First-principles data

According to r²SCAN+rVV10, the band of the scissor of CH2 bonded to two C (mixed with the antisymmetric deformation of CH3 bonded to C; one mode per cell) at the reacting site before the step O-H* + O-Si(nPr)Cl2* → (O)2Si(nPr)Cl* + HCl (earlier: Si(nPr)Cl3 binds at O-H and loses Cl as HCl) on amorphous SiO2 with 4.1 OH per nm² (1.5 nm² cell) (remark: such values missed their lab check in r2SCAN+rVV10; one small patch, and a learned potential made the glass) has a harmonic wavenumber of 1475 cm^-1.